DFT results

Within r2SCAN-D4//PBE0-D3(BJ), the gas-phase reaction Mo(NtBu)2(StBu)2 + NH3 → Mo(NtBu)2(NH2)(StBu) + tBuSH (remark: not checked against measurements; the barrier from the reactants' complex may be much higher) is found to have a ΔH^‡ at 298 K for one step, referenced to isolated reactants of 87.4 kJ/mol. Within PBE0-D3(BJ), the gas-phase reaction [Mg(NiPr2)2]2 → 2 Mg(NiPr2)2 (remark: not checked against measurements) is found to have a reaction enthalpy for dissociation at 298 K of 185.8 kJ/mol and a ΔS_rxn at 298 K and 1 bar of 257 J/(mol K). V_O defect in amorphous Ga-Zn oxide, Ga/Zn = 1/5 (site-averaged) was studied in r²SCAN (remark: a learned potential made the glass; not checked against measurements), where its Em,min for one vacancy hop, q = +2 equals 0.74 eV. V_O defect in amorphous Ga-Zn oxide, Ga/Zn = 1/1 (sample average) was studied in HSE (remark: a learned potential made the glass; not checked against measurements), where its activation energy for long-range migration out of the deepest trap site, charge +2 equals 1.84 eV.